Simulation summary

gas-phase DEA pathway of SbBr₂(NH₂) with SbBr₂⁻ as the ionic fragment and NH₂ as the neutral fragment; B2GP-PLYP-D3(BJ)//ωB97X-D3(BJ) (remark: not checked against measurements; a ground state's spin is unsure); thermochemical reaction threshold ΔE(0 K): 0.80 eV
aqueous-phase Si–Br bond scission in SiH₃-Br by water (aided by HF), 3 extra explicit H2O, [etchant] = 1 M, associative pathway; ωB97M-V/SMD//B3LYP-D4 (remark: this method missed its lab check); G_rel of the reactant complex (RC) at 25 °C, with the infinitely separated reactants set to zero: 28.4 kJ/mol; Gibbs free energy of the intermediate (adduct) relative to the separated reactants at 25 °C: 13.8 kJ/mol; relative Gibbs energy of TS2 at 25 °C (Si-Br cleavage and 2 H transfers, separated reactants set to zero): 17.3 kJ/mol; Gibbs free energy change from the separated reactants to the product complex at 25 °C: -8.8 kJ/mol
ZnI2 adsorbed on Cu(111); detailed balance with unit sticking on RPBE//rev-vdW-DF2 (remark: the same calculation in rev-vdW-DF2 missed its lab check on binding energies; an adsorbate has partly split; close to its periodic image, so may depend on the cell's size; some starts fell apart, so it may be short-lived); log₁₀ of the desorption rate coefficient in s⁻¹ at 200 °C: 10.7; log₁₀ of the desorption rate coefficient in s⁻¹ at 300 °C: 11.5; log₁₀ of the desorption rate coefficient in s⁻¹ at 400 °C: 12.0
SiI₃ adsorbed on the Si-terminated Mo₅Si₃(110) surface; RPBE//rev-vdW-DF2 (remark: the same calculation in rev-vdW-DF2 missed its lab check; some starts fell apart, so it may be short-lived); ΔEf (vs. HI(g), SiH₄(g), H₂(g)): -2.12 eV
amorphous mixed oxide of indium, gallium and zinc in the atomic proportions 2:1:1, Ga atom (bonded to 4 O; 3.54 Å from the defect) at an O vacancy holding one H (charge -1; as H on metal; the missing O was bonded to 3 In and 1 Zn; nearest metals Ga at 1.6 Å, In at 1.7 Å, In at 2.4 Å, Zn at 3.0 Å and In at 3.6 Å); HSE06 on r2SCAN geometries (remark: such values missed their lab check; a learned potential made the glass; metals trap two of the electrons, and in HSE06 such forms are almost never as stable as charge +1); ⁷¹Ga quadrupolar coupling constant C_Q: -11.8 MHz
amorphous SiO₂ with 4.1 OH/nm², acetylacetone (enol) adsorbed, surface cell area 1.45 nm²; transition-state theory on r2SCAN+rVV10 (remark: not checked against measurements; one patch of a glass that a learned potential made; the slab has a lower form); activation energy of non-dissociative desorption at 250 °C (Arrhenius): 1.06 eV; log10 of the desorption prefactor of the molecularly adsorbed species in s⁻¹ at 250 °C: 18.1; log10 of the rate constant for non-dissociative desorption in s⁻¹ at 150 °C: 5.5; log10 of the rate constant for non-dissociative desorption in s⁻¹ at 250 °C: 7.9; log10 of the rate constant for non-dissociative desorption in s⁻¹ at 350 °C: 9.5; log10 of the rate constant for non-dissociative desorption in s⁻¹ at 450 °C: 10.7
BH3 adsorbed on Ir(111) precovered with 7.8 F per nm², 1.03 nm² cell; rev-vdW-DF2 (remark: this method missed its lab check on clean surfaces); surface binding energy of the adsorbate, Eb (negative if bound): -2.92 eV; shift in adsorption energy vs. the clean surface (positive if weaker): -0.13 eV
bilayer of H-MoSTe (S-Mo-Te from the bottom) on WSe2 midway between AbA BaB and AbA CbC stacking, site order bottom to top, uppercase = anion, coherently strained layers; DFT (LDA) (remark: not checked against measurements); energy difference ΔE with respect to the AbA BaB stacking order: 24.63 meV per unit cell; interlayer distance between facing atomic planes: 3.088 Å; electrostatic potential offset between vacuum plateaus (top minus bottom): 1282.5 mV
amorphous InGaZnO₄ generated with a cooling rate of 270 K/ps, O atom (bonded to 2 Ga and 2 Zn at 1.86 to 2.21 Å), no defects, quench #4; r2SCAN with semicore states (remark: such values missed their lab check; a learned potential made the glass); electric quadrupole coupling constant C_Q of the O-17 nucleus: -3.89 MHz
AlCpCl2 adsorbed on Al/Ni-terminated NiAl(110); optB88-vdW//rev-vdW-DF2 (remark: the same calculation in rev-vdW-DF2 missed its lab check on binding energies); free energy of adsorption with harmonic vibrational contributions at 200 °C and 10 Pa: -0.47 eV; free energy of adsorption with harmonic vibrational contributions at 300 °C and 10 Pa: -0.20 eV; free energy of adsorption with harmonic vibrational contributions at 400 °C and 10 Pa: 0.06 eV
vacuum-separated Hf₀.₅Zr₀.₅O₂ (1̄11) slab containing 5 cation layers and constructed from the monoclinic structure (space group P21/c), interleaved Hf and Zr planes, top and bottom surfaces each with 4 HF adsorbed per 44 Å² cell; r2SCAN+rVV10 (remark: not checked against measurements; sensitive to the arrangement of H); interlayer spacing between cation layers 1 and 2 (numbered from the surface with the higher vacuum level): 3.167 Å; interlayer spacing between cation layers 2 and 3 (numbered from the surface with the higher vacuum level): 3.155 Å; interlayer spacing between cation layers 3 and 4 (numbered from the surface with the higher vacuum level): 3.158 Å; interlayer spacing between cation layers 4 and 5 (numbered from the surface with the higher vacuum level): 3.170 Å
TiO₂ in the rutile structure with Al on 2 of the Ti sites and 1 O site left vacant in 16 formula units, coherent epitaxial (100) film on RuO₂, most stable of the arrangements tested, P1 structure, in the ideal rutile frame; DFT-PBEsol (remark: the same calculation in r2SCAN+rVV10 missed its lab check; the rutile cell can't hold a distortion that may lower it; the cell is polar, so this may be a frozen ferroelectric's response; r2SCAN+rVV10 missed a lab check of how strain shifts anatase's soft mode; undoped rutile TiO2 comes out much too soft); frequency of the a-polarised soft phonon: 54 1/cm; wavenumber of the soft transverse optical phonon polarised along b: 54 1/cm; frequency of the c-polarised soft phonon: 80 1/cm; a-axis soft-mode contribution normalized to the a-axis ionic dielectric constant: 0.16; soft-mode share of the b-axis lattice permittivity: 0.16; c-axis soft-mode contribution normalized to the c-axis ionic dielectric constant: 0.49